First-principles data

Q: What does r2SCAN give for a slab model of the (001) surface of lutetium orthovanadate (LuVO4) (film thickness ~8 Å, plane indexed on the ordered lattice)?
A: The E_vac − E_VBM is 7.67 eV.

Q: What does r2SCAN give for the neutral Mo_{Cr} defect in MoCr2 intermetallic (Fd-3m) (24-atom supercell)?
A: The average outward relaxation of the first-neighbor shell around the defect is 0.085 Å and the largest host-atom relaxation distance is 0.090 Å.